First-principles data

Calculations on TiHfB4 (#191) with PBEsol with spin–orbit coupling yield an energy below which phonons contribute half of the electrical resistivity at 77 K of 22 meV.
With HSE06 with spin–orbit coupling, we obtain for holes in berndtite (SnS2) (#164) a S (300 K, doping 1e+21 cm⁻³) of 145 μV K⁻¹.
With r²SCAN+rVV10 and r²SCAN, we obtain for Bi2ZnCaBa (#36) (remark: signs depend on the cell's orientation) a piezoelectric coefficient d15 of 5.4 pC/N, a piezoelectric coefficient d24 of 18.0 pC/N, a piezoelectric coefficient d31 of 5.0 pC/N, a piezoelectric coefficient d32 of 9.1 pC/N and a piezoelectric coefficient d33 of -16.6 pC/N.
Calculations on LiYGa4 (P-6m2) with HSE06 with spin–orbit coupling yield an intrinsic carrier concentration at 300 K of 2.6e+20 cm⁻³, an intrinsic carrier concentration at 600 K of 2.8e+20 cm⁻³ and an intrinsic carrier concentration at 900 K of 3.1e+20 cm⁻³.